Calculated properties

HSE06 on r²SCAN geometries gives a Zn atom (neighbours O at 1.89, 1.96 and 2.00 Å; H at 1.71 Å; nearest metal Zn at 2.77 Å; 1.71 Å from the defect) at an O vacancy holding one H (charge +1; as H on metal; the missing O was bonded to 1 In and 3 Zn; nearest metals Zn at 1.9 Å, Zn at 2.0 Å, In at 2.4 Å, Zn at 2.8 Å and Zn at 3.1 Å) in amorphous In-Zn oxide (In:Zn = 1:5) (remark: such values missed their lab check; a learned potential made the glass) a quadrupole coupling C_Q of ⁶⁷Zn of -15.0 MHz and a field-gradient asymmetry η of 0.64.

r²SCAN predicts that a V_O defect in the TiN(001)–m-ZrO$_2$(010)–TiN(001) sandwich (3-fold Zr-coordinated site in m-ZrO$_2$, 6.5 Å from the electrode's outermost plane at interface 2, 9.2×10¹³ cm⁻²) (remark: one site in one model) has a charge state at the electrode's Fermi level of 0.00 e, a number of Bader electrons that the electrode gains from the defect of -0.01 and a shortest distance across the vacancy, Zr-Zr of 3.33 Å.

ωB97M-V/SMD//B3LYP-D4 gives the aqueous cleavage of the In-O bond of In(OH)2(H2O)-OGa(OH)2(H2O) (a cluster model of an oxide of In, Ga, Zn or Sn, such as IGZO or ITO) by HF2⁻ (microsolvated by 3 extra waters, 1 mol/L etchant, metal binds the entering ligand first) (remark: this method missed its lab check; the change with temperature is unreliable; the metal has fewer neighbors than in many solids, so may react far more easily than its film; the metal may hold too few waters; ωB97M-V's barriers on metals are below measured ones; forms with a further bridge, which can be much lower, were left out) a Gibbs energy barrier at 80 °C (largest rise from the reactants or any minimum reached first) of 45.2 kJ/mol and a log10 of the Eyring rate per bond in s⁻¹ (80 °C, 1 mol/L of etchant) of 6.2.

LAK on r²SCAN geometries gives a Ga atom (bonded to 4 O and 1 H; to 4 O without the defect; 1.84 Å from the defect) at interstitial H (charge -1; as H on metal; nearest metals In at 1.8 Å, Ga at 1.8 Å, In at 3.1 Å, Ga at 3.1 Å and In at 3.4 Å) in amorphous mixed oxide of indium, gallium and zinc in the atomic proportions 3:1:1 (remark: such values missed their lab check; a learned potential made the glass; usually not the lowest form at this charge) a quadrupole coupling C_Q of ⁷¹Ga of -11.0 MHz.

harmonic transition-state theory on RPBE//rev-vdW-DF2 gives CH$_3$CHO(a) → CH$_3$CO(a) + H(a) on the Ru(0001) facet a log10 of the forward rate constant in s⁻¹ (200 °C) of 13.0, a log10 of the forward rate constant in s⁻¹ (300 °C) of 13.1, a log10 of the forward rate constant in s⁻¹ (400 °C) of 13.1, a log10 of the backward rate constant in s⁻¹ (300 °C, per site at unit coverages) of 5.1 and a log10 of the reaction probability per collision from the gas (300 °C) of -3.5.

r²SCAN+rVV10 predicts that the reaction [C4H3N]H* + MoCl5 → [C4H3N]MoCl4* + HCl at a full inhibitor layer of pyrrole (bound by pyrrole → C4H4N* + ½ H2; 4.7 per nm²) on bare W(110) (1.48 nm² cell) (remark: not checked against measurements) has a reaction energy (from the separated reactants to the adsorbed products) of -1.50 eV.

HSE06 on r²SCAN geometries gives an O atom (of a hydroxyl; neighbours Ga at 1.92 Å (which has 4 O), Ga at 1.92 Å (4 O); H at 0.983 Å; 0.98 Å from the defect) at interstitial H (charge -1; as a hydroxyl; nearest metals Ga at 2.3 Å, Ga at 2.4 Å, Ga at 3.0 Å, Ga at 3.0 Å and Ga at 3.1 Å) in a-InGaZnO$_4$ at a low density of 5.53 g/cm³ (remark: such values missed their lab check; a learned potential made the glass; metals trap two of the electrons, and in HSE06 such forms are almost never as stable as charge +1; includes a lasting rearrangement of the glass) a quadrupole coupling C_Q of ¹⁷O of 7.38 MHz and a field-gradient asymmetry η of 0.53.

r²SCAN-D4//ωB97X-D3(BJ) gives the gas-phase ligand-exchange reaction SiCl$_4$ + Si$_2$H$_6$ → SiHCl$_3$ + SiH$_3$SiH$_2$Cl (remark: not checked against measurements) an activation enthalpy at 298 K (from separated reactants, singlet path) of 170.0 kJ/mol.

r²SCAN gives the nitrogen-on-oxygen substitutional defect in amorphous indium-gallium-zinc oxide (In:Ga:Zn molar ratio of 5:1:6) (O site with d(O–Ga) = 1.83 Å, d(O–Zn) = 1.90 Å, d(O–In) = 2.20 Å in the defect-free cell) (remark: a learned potential made the glass; not checked against measurements, and a related check on crystals missed; one site in one model) a transition level above valence band (+1/-1) of 1.02 eV.

LAK on r²SCAN geometries gives an O atom (bonded to 2 Ga and 1 Zn; 2.19 Å from the defect) at an O vacancy holding one H (charge -1; as H on metal; the missing O was bonded to 2 Ga and 2 Zn; nearest metals Ga at 1.1 Å, Ga at 1.7 Å, Zn at 2.5 Å, Ga at 3.2 Å and Zn at 3.4 Å) in amorphous gallium zinc oxide with an atomic Ga:Zn ratio of 2:1 (remark: such values missed their lab check; a learned potential made the glass; metals trap two of the electrons, and in HSE06 such forms are almost never as stable as charge +1; includes a lasting rearrangement of the glass) a quadrupole coupling C_Q of ¹⁷O of 4.69 MHz.

rev-vdW-DF2//r²SCAN+rVV10 gives the reaction [C4H8O]* + Mo(PhEt)2 → [C4H8O]Mo(PhEt)* + PhEt (Mo(PhEt)2 = bis(ethylbenzene)molybdenum) at a full inhibitor layer of butanal (bound by butanal → C4H8O*; 0.9 per nm²) on amorphous Si3N4 with 4.3 NH2 and 4.3 NH per nm² (1.16 nm² cell) (remark: not checked against measurements; its edge-sharing tetrahedra may be unusually reactive; one patch of a glass that a learned potential made; the slab has a lower form) a reaction energy (from the separated reactants to the adsorbed products) of 0.39 eV and a reaction energy (from the separated reactants to the separated products) of 1.20 eV.

HSE06 + Boltzmann transport with a constant relaxation time gives HSi$_3$Y$_5$ (P6$_3$/mcm) (r2SCAN-relaxed structure) (remark: the same calculation in r2SCAN missed its lab check on Hall coefficients for a constant mean free path; a lower, magnetic state may exist; the mean Hall coefficient's sign depends on the scattering that is assumed; so anisotropic that a polycrystal's value can lie far from the mean) an ordinary weak-field Hall coefficient at 295 K (negative if electron-like) (field along a) of -16.8 ×10⁻¹⁰ m³/C, an ordinary weak-field Hall coefficient at 295 K (negative if electron-like) (field along c) of 16.9 ×10⁻¹⁰ m³/C and an ordinary weak-field Hall coefficient at 295 K (negative if electron-like) (averaged over directions) of -5.53 ×10⁻¹⁰ m³/C.

transition-state theory on HSE06-D3(BJ)//r²SCAN+rVV10 predicts that the reaction O-H* + HfI4 → O-HfI3* + HI on methyl-terminated amorphous SiO$_2$ with residual OH (2.8 Si-CH$_3$ and 1.4 OH per nm²), a model of SiOCH (at a gas pressure of 10 Pa, in a 1.45 nm² simulation cell) (remark: not checked against measurements; one patch of a glass that a learned potential made; the slab may have a lower form) has a Arrhenius activation energy of desorption of the gaseous product (250 °C) of 0.44 eV and a log10 of the rate constant of desorption of the gaseous product in s⁻¹ (250 °C) of 9.7.

CCSD(T)//ωB97X-D3(BJ) predicts that the gas-phase dissociative electron attachment e⁻ + acnac → CH3C(O)CHC(CH3)NCH2⁻ + H (parent molecule: the neutral radical of the 4-methylamino-3-penten-2-onato ligand) (remark: not checked against measurements) has a thermochemical threshold energy at 0 K of 1.19 eV.

r²SCAN on r²SCAN+rVV10 geometries gives a Ga atom (in ClGa; bonded to Cl, and to 3 Cu of the surface) of reacted GaCl3 (split into ClGa (on Cu) and 2 × Cl (on Cu)) on clean (111) surface of copper (θ = 1.14 nm⁻²) (remark: other products may be lower) a Bader charge of Ga (ground state) of 0.72 e, a Bader charge of Ga (with the core hole, counting its charge) of 0.60 e and an adsorbate's gain of Bader electrons with the core hole (which overstates the charge transfer) of 1.08.

HSE06 ΔSCF on r²SCAN geometries predicts that a S atom occupying a N lattice site complexed with a N interstitial in wurtzite aluminum nitride (charge 0, atom: S with 1 N at 1.67 Å and 4 Al at 2.13 to 2.65 Å, part of the defect) (remark: such values missed their lab check, which had only other elements) has a core-level S 2p binding-energy shift (relative to S on N's site at charge +1) of -0.56 eV.